DFT results

Formula, Symmetry, System, Functional, Remark, Result
PtAu4Cu5, P4/mmm, "(101) surface, 11.0 Å thick film", DFT-PBEsol, -, surface energy per unit area 1.61 J m-2
Pd5Sn7, I4mm, "In_Sn (site 2 of 3), 1 out of 21", MS1, doubtful: it includes the strain energy of another functional's geometry, energy of substitution -0.18 eV
Sc5Fe2Cu, Fmmm, "neutral V_Sc (5-fold site), vs. pure elements, 32 atoms/cell", DFT-HSE06, doubtful: it includes the strain energy of another functional's geometry, formation energy E_f -6.65 eV
Ca2PdCuP2, Amm2, -, DFT-r2SCAN, -, V/N 19.2 Å³ per atom
HfZr5N3, Cmmm, "neutral V_Zr (site 4 of 4), 36-site supercell", DFT-r2SCAN, -, mean outward relaxation of the nearest neighbours around the defect 0.045 angstrom; displacement d_max of the most displaced host atom 0.184 angstrom
Ni5Ge, Cmmm, -, DFT-PBEsol, -, "speed of sound (longitudinal, polycrystalline) 5.933 km s⁻¹; shear sound speed (polycrystalline) 2.963 km s⁻¹; elastic Debye temperature θD 448.5 K"
ZnSbI, Cmcm, -, HSE06+D3, -, theoretical minimum vertical band gap 1.194 eV
BaGe7As3P9, P1, -, SCAN+rVV10, -, theoretical bandgap energy 1.06 eV